orthorhombic Ru2Zn3Sn2 (Pnma), 3d core orbital of ruthenium, reference: ruthenium, in space group 194 by DFT-r2SCAN -> binding energy from the Fermi level 279.01 eV, binding energy shift -0.99 eV, initial state part of the shift -1.12 eV, screening part of the shift 0.13 eV
orthorhombic scandium digermanide (Cmcm), 2p core orbital of scandium, reference: scandium, in space group 194 by DFT-r2SCAN -> binding energy from the Fermi level 398.40 eV, binding energy shift 0.10 eV, initial state part of the shift -0.16 eV, screening part of the shift 0.26 eV